{"formula": "Ga4SrO7", "sg": "Pmn21", "case": "neutral Va_Ga center (site 1 of 2), 48-atom supercell, referenced to the pure elements", "xc": "PBEsol", "formation energy E_f [eV]": 8.2}
{"formula": "NbZr2Hf2S10", "sg": "P3m1", "case": "neutral Va_Hf center (site 2 of 2), 45-atom supercell, referenced to the pure elements", "xc": "HSE06+D3(BJ)", "remark": "doubtful: it includes the strain energy of another functional's geometry", "formation energy E_f [eV]": 7.5}
{"formula": "GaCuPt2", "sg": "I4/mmm", "case": "neutral Va_Pt center, 32-atom supercell, referenced to the pure elements", "xc": "PBEsol", "formation energy E_f [eV]": 1.5}
{"formula": "CuAg5", "sg": "P4/mmm", "case": "neutral Ag_i center, supercell of 24 atoms, under copper-rich conditions", "xc": "HSE06", "remark": "doubtful: it includes the strain energy of another functional's geometry", "formation energy E_f [eV]": 2.4}
{"formula": "ordered La7In0.5Al0.5", "sg": "P4/mmm", "case": "neutral In_i center, 32-atom supercell, referenced to the pure elements", "xc": "r²SCAN", "formation energy E_f [eV]": -0.4}
{"formula": "Ga6PAs3Sb2", "sg": "C222", "case": "neutral As_Ga center (next to 2 As and 2 Sb), 24-atom supercell, referenced to the pure elements", "xc": "MACE-MPA-0 (machine-learned potential)", "formation energy E_f [eV]": 1.2}
{"formula": "ordered InAs0.4Sb0.6", "sg": "C2/m", "case": "neutral Va_Sb center (site 1 of 2), 30-atom supercell, referenced to the pure elements", "xc": "PBEsol", "formation energy E_f [eV]": 0.4}
{"formula": "Al2CuNiIr2Ti2", "sg": "P-4m2", "case": "neutral Ti_Cu center, 32-atom supercell, referenced to the pure elements", "xc": "PBEsol", "formation energy E_f [eV]": -0.2}
{"formula": "Si5C3", "sg": "P3m1", "case": "neutral Li_i center, supercell of 32 atoms, under silicon-rich conditions", "xc": "PBEsol", "formation energy E_f [eV]": 0.1}
{"formula": "BaCa2ZnSe4", "sg": "Cmcm", "case": "neutral Zn vacancy, 32-atom cell, from the pure elements", "xc": "HSE06", "remark": "doubtful: it includes the strain energy of another functional's geometry", "formation energy E_f [eV]": 4.2}
{"formula": "Sc5Se8", "sg": "C2/m", "case": "neutral Se-on-Sc antisite (site 2 of 3), 26-atom cell, Se-rich", "xc": "PBEsol", "formation energy E_f [eV]": 0.3}
{"formula": "GeSi13", "sg": "Imm2", "case": "neutral Si vacancy (site 5 of 7), 70-atom cell, Ge-rich", "xc": "PBEsol", "formation energy E_f [eV]": 3.2}
{"formula": "ordered Hg0.5Zn0.5S", "sg": "R3m", "case": "neutral Hg_Zn center, 28-atom supercell, referenced to the pure elements", "xc": "r²SCAN", "formation energy E_f [eV]": 1.4}
{"formula": "Ga2Ni5Sb", "sg": "I4/mmm", "case": "neutral Va_Sb center, 32-atom supercell, referenced to the pure elements", "xc": "HSE06", "remark": "doubtful: it includes the strain energy of another functional's geometry", "formation energy E_f [eV]": 3.2}
{"formula": "PtCoRh2La6", "sg": "R3", "case": "neutral H_i center, 30-atom supercell, referenced to the pure elements", "xc": "r²SCAN", "formation energy E_f [eV]": -0.7}
{"formula": "In6N5As", "sg": "P3m1", "case": "neutral Va_N center (site 3 of 5), 36-atom supercell, referenced to the pure elements", "xc": "r²SCAN", "formation energy E_f [eV]": 2.0}